Calculated properties

Within DFT-HSE06, a neutral In vacancy (site 1 of 2) in In2Al4N5As in P3m1 (48-atom cell) is found to have a computed HOMO-LUMO energy gap ΔEHL of 0.000 eV.
HoNiGe2 in No. 63 was studied in DFT-PBEsol, where its N(E) within ~0.2 eV of EF equals 1.381 states/eV per atom, its spin polarisation near the Fermi level equals -71.70 % and its largest atomic spin magnetic moment equals 3.602 Bohr magnetons.
Mn2Ga2Sn in No. 164 was studied in DFT-PBEsol, where its lattice constant a equals 4.338 angstrom, its cell parameter along the c axis equals 4.955 angstrom, its density equals 7.569 g cm⁻³, its average nearest-neighbor distance equals 2.494 angstrom and its minimum distance between any two atoms equals 2.475 angstrom.
Within HSE03, the (100) ordered Mg0.2Cd0.8O surface in No. 82 (3.9 Å thick film) is found to have a computed minimum direct band gap of 1.734 eV.